According to HSE06 on r2SCAN geometries, an O atom (bonded to 4 Zn; 2.80 Å from the defect) at an O vacancy holding one H (charge +1; as H on metal; the missing O was bonded to 2 Ga and 2 Zn; nearest metals Zn at 1.8 Å, Ga at 1.9 Å, Ga at 2.4 Å, Zn at 2.4 Å and Ga at 3.5 Å) in amorphous In-Ga-Zn-O (In:Ga:Zn = 1:3:6) (remark: such values missed their lab check; a learned potential made the glass; the sign means little, as η is near 1) has an oxygen-17 quadrupolar coupling C_Q of 1.81 MHz. According to LAK on r2SCAN geometries, an O atom (of a hydroxyl; neighbours Zn at 1.90 Å (which has 4 O), Zn at 1.95 Å (4 O), Ga at 2.26 Å (5 O); H at 1.005 Å; 1.01 Å from the defect) at interstitial H (charge +1; as a hydroxyl; nearest metals Ga at 2.3 Å, Zn at 2.4 Å, Zn at 2.4 Å, Ga at 2.7 Å and Ga at 3.0 Å) in amorphous In-Ga-Zn oxide (In:Ga:Zn = 1:4:1) (remark: such values missed their lab check; a learned potential made the glass) has an oxygen-17 quadrupolar coupling C_Q of -4.37 MHz and an electric-field-gradient (EFG) asymmetry η of 0.44. At the LAK on r2SCAN geometries level, an O atom (bonded to 2 In and 2 Zn; 3.05 Å from the defect) (the higher in coupling of 2 such) at an O vacancy holding one H (charge -1; as H on metal; the missing O was bonded to 1 In, 1 Ga and 2 Zn; nearest metals Ga at 1.9 Å, Zn at 2.1 Å, In at 2.4 Å, Zn at 2.6 Å and In at 3.3 Å) in amorphous In-Ga-Zn oxide (In:Ga:Zn = 1:1:4) (remark: such values missed their lab check; a learned potential made the glass; it may ionize in a larger cell; metals trap two of the electrons, and in HSE06 such forms are almost never as stable as charge +1) shows an oxygen-17 quadrupolar coupling C_Q of 2.25 MHz. According to LAK on r2SCAN geometries, an O atom (bonded to 2 Ga and 2 Zn; 3.46 Å from the defect) at an O vacancy with one H 3.9 Å away (charge -1; as H on metal; the missing O was bonded to 1 In, 2 Ga and 1 Zn; the metals nearest to the vacant site are Zn at 1.5 Å, Ga at 1.8 Å, Ga at 2.1 Å, Zn at 2.6 Å and In at 3.6 Å) in amorphous In-Ga-Zn oxide (In:Ga:Zn = 2:3:1) (remark: such values missed their lab check; a learned potential made the glass; metals trap two of the electrons, and in HSE06 such forms are almost never as stable as charge +1) has an oxygen-17 quadrupolar coupling C_Q of -3.14 MHz. According to LAK on r2SCAN geometries, an O atom (bonded to 1 Ga and 2 Zn; to 1 Ga and 3 Zn without the defect; 1.77 Å from the defect) at an O vacancy (charge +2; the missing O was bonded to 1 Ga and 2 Zn; nearest metals Ga at 1.8 Å, Zn at 2.1 Å, Zn at 2.5 Å, Zn at 3.2 Å and Zn at 3.6 Å) in Ga-Zn-O in the amorphous phase (Ga:Zn at. ratio 1:5) (remark: such values missed their lab check; a learned potential made the glass) has an oxygen-17 quadrupolar coupling C_Q of 5.53 MHz. At the r2SCAN level, an O atom (bonded to 2 In and 1 Ga; 2.73 Å from the defect) at an O vacancy with one H 4.4 Å away (charge +1; as H on metal; the missing O was bonded to 1 In and 2 Ga; the metals nearest to the vacant site are Ga at 2.1 Å, Ga at 2.5 Å, In at 2.7 Å, In at 3.1 Å and Ga at 3.2 Å) in amorphous In-Ga oxide (In:Ga = 2:1) (remark: such values missed their lab check; a learned potential made the glass) shows an oxygen-17 quadrupolar coupling C_Q of 5.04 MHz and an electric-field-gradient (EFG) asymmetry η of 0.53. At the HSE06 on r2SCAN geometries level, an O atom (bonded to 1 In and 2 Ga at 1.87 to 2.13 Å) in In-Ga-O in the amorphous phase (In:Ga at. ratio 1:2) (no defects, quench #5) (remark: such values missed their lab check; a learned potential made the glass) shows an oxygen-17 quadrupolar coupling C_Q of 5.42 MHz. At the HSE06 on r2SCAN geometries level, an O atom (bonded to 3 In at 2.08 to 2.13 Å) (the higher in coupling of 2 such) in amorphous In-Ga-Zn-O (In:Ga:Zn = 3:1:1) (no defects, quench #8) (remark: such values missed their lab check; a learned potential made the glass) shows an oxygen-17 quadrupolar coupling C_Q of 5.78 MHz. According to r2SCAN, an O atom (bonded to 1 Ga and 2 Zn at 1.90 to 1.96 Å) in amorphous InGaZnO$_4$ cooled from the melt at 3 K/ps (no defects, quench #6) (remark: such values missed their lab check; a learned potential made the glass) has an oxygen-17 quadrupolar coupling C_Q of 4.76 MHz and an electric-field-gradient (EFG) asymmetry η of 0.45. At the r2SCAN level, an O atom (bonded to 1 Ga and 2 Zn at 1.84 to 1.97 Å) in amorphous In-Ga-Zn-O (In:Ga:Zn = 3:2:1) (no defects, quench #8) (remark: such values missed their lab check; a learned potential made the glass) shows an oxygen-17 quadrupolar coupling C_Q of -4.38 MHz and an electric-field-gradient (EFG) asymmetry η of 0.61. According to r2SCAN, an O atom (bonded to 2 In, 1 Ga and 1 Zn at 1.88 to 2.57 Å) in amorphous In-Ga-Zn oxide (In:Ga:Zn = 5:1:3) (defect-free, quenched sample 5) (remark: such values missed their lab check; a learned potential made the glass) has an oxygen-17 quadrupolar coupling C_Q of 3.79 MHz and an electric-field-gradient (EFG) asymmetry η of 0.43. According to HSE06 on r2SCAN geometries, an O atom (bonded to 3 In and 1 Zn; 2.77 Å from the defect) at interstitial H (charge -1; as H on metal; nearest metals Zn at 1.6 Å, In at 2.0 Å, Zn at 2.4 Å, Zn at 2.6 Å and Zn at 3.2 Å) in amorphous In-Ga-Zn oxide (In:Ga:Zn = 5:1:6) (remark: such values missed their lab check; a learned potential made the glass; usually not the lowest form at this charge; includes a lasting rearrangement of the glass) has an oxygen-17 quadrupolar coupling C_Q of 3.05 MHz. According to r2SCAN, an O atom (bonded to 2 Ga and 1 Zn; 3.00 Å from the defect) at interstitial H (charge +1; as a hydroxyl; nearest metals Ga at 2.3 Å, Zn at 2.3 Å, Ga at 2.6 Å, Ga at 2.7 Å and Ga at 2.8 Å) in Ga-Zn-O in the amorphous phase (Ga:Zn at. ratio 5:1) (remark: such values missed their lab check; a learned potential made the glass; includes a lasting rearrangement of the glass) has an oxygen-17 quadrupolar coupling C_Q of 5.57 MHz and an electric-field-gradient (EFG) asymmetry η of 0.47. At the HSE06 on r2SCAN geometries level, an O atom (bonded to 1 In and 2 Zn at 1.91 to 2.09 Å) in In-Zn-O in the amorphous phase (In:Zn at. ratio 1:3) (no defects, quench #6) (remark: such values missed their lab check; a learned potential made the glass) shows an oxygen-17 quadrupolar coupling C_Q of 5.38 MHz. At the LAK on r2SCAN geometries level, an O atom (bonded to 3 In and 1 Zn; 2.70 Å from the defect) at an O vacancy holding one H (charge +1; as H on metal; the missing O was bonded to 3 In; nearest metals In at 2.1 Å, In at 2.2 Å, In at 2.2 Å, In at 3.0 Å and In at 3.5 Å) in amorphous In-Ga-Zn-O (In:Ga:Zn = 4:1:1) (remark: such values missed their lab check; a learned potential made the glass) shows an oxygen-17 quadrupolar coupling C_Q of -1.17 MHz. At the HSE06 on r2SCAN geometries level, an O atom (bonded to 2 In and 2 Zn at 1.94 to 2.24 Å) in amorphous In-Zn oxide (In:Zn = 5:1) (defect-free, quenched sample 7) (remark: such values missed their lab check; a learned potential made the glass) shows an oxygen-17 quadrupolar coupling C_Q of -1.91 MHz.